Calculated properties

Calculations on palladium (under an applied pressure of 5 GPa) with RPBE+SOC yield an electronic density of states near the Fermi level (within about 0.2 eV) of 1.989 states/eV per atom and an average electron speed at the Fermi level of 2.970 10⁵ m/s.

Calculations on B33 NiZr (Cmcm, #63) with LDA yield an electronic density of states near the Fermi level (within about 0.2 eV) of 0.709 states/eV per atom and an average electron speed at the Fermi level of 3.207 10⁵ m/s.

With PBE+D3(BJ), we obtain for SnMoS2Se2 (P3m1) an electronic density of states near the Fermi level (within about 0.2 eV) of 0.250 states/eV per atom.

With PBE, we obtain for FeCo2NiB4 (Pm) (+1% uniaxial strain along [010]) (remark: doubtful) an electronic density of states near the Fermi level (within about 0.2 eV) of 0.206 states/eV per atom.

With TPSS, we obtain for TiMoCo4 (F-43m) an electronic density of states near the Fermi level (within about 0.2 eV) of 1.720 states/eV per atom.

With r²SCAN+rVV10, we obtain for ZnTeCl (P21/m) (remark: doubtful) an electronic density of states near the Fermi level (within about 0.2 eV) of 0.138 states/eV per atom.

With PW91, we obtain for intermetallic CoCuAl (F-43m, #216) an electronic density of states near the Fermi level (within about 0.2 eV) of 1.100 states/eV per atom, an average electron speed at the Fermi level of 2.495 10⁵ m/s, a spin polarisation of the electronic states near the Fermi level of -49.76 % and a largest atomic spin magnetic moment of 0.881 μB.

Calculations on intermetallic Fe2CoPd5 (P4/mmm, #123) (+1.5% (100) biaxial strain, out-of-plane dimension fixed) with WC yield an electronic density of states near the Fermi level (within about 0.2 eV) of 0.694 states/eV per atom, a spin polarisation of the electronic states near the Fermi level of -54.62 % and a largest atomic spin magnetic moment of 3.178 μB.

With PBE, we obtain for nickel oxide (Fm-3m, #225) (-3% (110) biaxial strain, out-of-plane dimension fixed) an electronic density of states near the Fermi level (within about 0.2 eV) of 0.651 states/eV per atom, an average electron speed at the Fermi level of 3.356 10⁵ m/s, a spin polarisation of the electronic states near the Fermi level of -1.01 %, a largest atomic spin magnetic moment of 1.317 μB, an elastic strain energy of 21.47 meV atom⁻¹ and a mean biaxial stress (tension positive) of -12.66 GPa. Experiment gives unstrained NiO (rock salt, Fm-3m) an ordered moment of 2 μB (for Ni).

Calculations on B35 iron germanide (sheared by +3.6% between the [0001] and [1-100] axes) with PBEsol yield an electronic density of states near the Fermi level (within about 0.2 eV) of 0.769 states/eV per atom, a spin polarisation of the electronic states near the Fermi level of -56.40 %, a largest atomic spin magnetic moment of 1.348 μB, an elastic strain energy of 4.275 meV atom⁻¹ and a tangential stress of 2.759 GPa. When unstrained FeGe (hexagonal, P6/mmm) is measured, the ordered moment is 1.67 μB (for Fe, 4.2 K).

With r²SCAN, we obtain for intermetallic Pt2Cu3Al5 (P4/mmm, #123) (remark: doubtful) an electronic density of states near the Fermi level (within about 0.2 eV) of 0.248 states/eV per atom.

With PBEsol, we obtain for intermetallic AgAu2In (F-43m, #216) an electronic density of states near the Fermi level (within about 0.2 eV) of 0.269 states/eV per atom and an average electron speed at the Fermi level of 13.28 10⁵ m/s.

With r²SCAN+D3(BJ), we obtain for TiHf2Se4Te2 (P3m1, #156) (under biaxial strain of +1.6% in the (0001) plane) (remark: doubtful) an electronic density of states near the Fermi level (within about 0.2 eV) of 0.115 states/eV per atom.

With RPBE, we obtain for TiTaSiGe (Pmm2, #25) an electronic density of states near the Fermi level (within about 0.2 eV) of 0.488 states/eV per atom.

With rSCAN, we obtain for Ga2NAs (Pmn21, #31) an electronic density of states near the Fermi level (within about 0.2 eV) of 0.021 states/eV per atom.

Calculations on NaZn2Ge2 (sodium zinc germanide) (I4/mmm, #139) (at the lattice parameters of SrZn2Ge2) with r²SCAN+rVV10 yield an electronic density of states near the Fermi level (within about 0.2 eV) of 0.225 states/eV per atom.